Computed values

mixed FSi–SiH dimer structure (ε = +1%); Quantum ESPRESSO (PBE, equivalent core); ΔBE(Si 2p, right atom) 0.13 eV
Br–Si–O–Si–NH2 dimer configuration; VASP (PBE, half hole); ΔBE(Si 2p, right atom) 1.34 eV
H–Si(O)–CH2–Si–F surface dimer; VASP (PBE, initial state); ΔBE(Si 2p, right atom) 0.65 eV
NC–Si–CH2–Si–H dimers at −1% strain; VASP (PBE, half hole); ΔBE(Si 2p, right atom) 0.28 eV